Calculated properties

Calculations on BiSnF5 (No. 9) with r2SCAN+rVV10 yield a net magnetization of 0.0 μB/atom.

Calculations on PbTiO2 (Pca21) with r2SCAN+U+rVV10 yield a theoretical density of 7.52 g cm⁻³, a signed distance to the hull of all other phases (positive above) of 76 meV per atom and a density of states at the Fermi level of 0.27 per eV per atom.

Calculations on PbYAuO5 (No. 90) (spin-paired calculation) with r2SCAN+rVV10 yield a ΔHf of -1.7 eV per atom.

With r2SCAN+rVV10, we obtain for W2Te3 (No. 129) a calculated band gap of 0.0 eV.

Calculations on MnHf2O5 (No. 63) with PET-OMat, harmonic, on a structure that the potential relaxed and DFT didn't yield a lowest Γ-point optical phonon frequency from a machine-learned potential (negative if imaginary) of 63 cm^-1, a highest Γ-point phonon frequency without LO-TO splitting (machine-learning potential) of 704 cm^-1, a minimum phonon frequency over cell-doubling q-points with a machine-learned interatomic potential (negative values denote imaginary frequencies) of 41 cm^-1, a largest imaginary phonon frequency from a machine-learning potential (given as negative, 0 if none) of 0 cm^-1, a phonon ω_max (MLIP) of 751 cm^-1 and a first moment of the normalised phonon DOS from a machine-learned potential of 328 cm^-1.

Calculations on Tm5Os2Te2 (No. 64) with r2SCAN+rVV10 (remark: 4f moments left out) yield a net magnetization of 0.0 μB/atom.

Calculations on Al2SeS3 (No. 2) (spin-paired calculation) with r2SCAN+rVV10 yield a ΔHf of -0.9 eV per atom.

With r2SCAN meta-GGA, we obtain for a (111) slab of ScCuGe (No. 216) a surface formation energy of 1.7 J m⁻².